Calculated properties

1. C1 N2 Ti3 (P2$_{1}$/m): MACE-MPA-0 (machine-learned potential) Hill shear modulus 196.5 GPa, VRH Young's modulus 476.4 GPa, Poisson's ratio (Voigt–Reuss–Hill average) 0.212, polycrystalline longitudinal elastic wave velocity v$_{l}$ 10.14 km s⁻¹, v$_{t}$ (polycrystal) 6.127 km s⁻¹, Debye temperature Θ$_{D}$ from the average sound velocity 945.2 K